Calculated properties

| formula | symmetry | case | functional | remark | result | lab value |
|---|---|---|---|---|---|---|
| La2S2HF | P-6m2, #187 | keeping the La2Se2HF lattice | HSE06+BSE | - | refractive index at 589 nm including excitonic effects 2.622 | - |
| Y3ScGa2Se6 | Cm, #8 | (100)-plane biaxial strain: +0.8% | r2SCAN meta-GGA | - | volume per atom 24.6 Å^3/atom | - |
| Ca2Ni3CuGaSi | P3m1 | - | SOGGA | - | volume per atom 17.1 Å^3/atom | - |
| AlCl3 | R-3 | - | HSE06+BSE | - | binding energy of the lowest zero-momentum exciton 1.764 eV; lowest bright exciton energy 5.879 eV; refractive index at 589 nm including excitonic effects 1.920 | AlCl3 (C2/m): refractive index = 1.56 (at 589 nm) |
| TaCo | P4/nmm, #129 | - | WC | - | calculated VBM–CBM gap 0.00 eV | - |
| VNiSi3 | P2/m, #10 | - | HSE06 hybrid DFT | doubtful: the cell isn't fully relaxed | ΔHf -0.25 eV per atom | - |
| CrIr3 | Pm-3m, #221 | -0.75% axial strain in the [111] direction | PET-OMat-S (machine-learned potential) | - | strain-induced change in total energy 1.503 meV atom⁻¹; uniaxial stress (tension positive) -4.609 GPa | - |
| Ag2CeN2 | P-3m1 | - | DFT (PBEsol) | - | N(E) within ~0.2 eV of EF 0.168 states/eV per atom | - |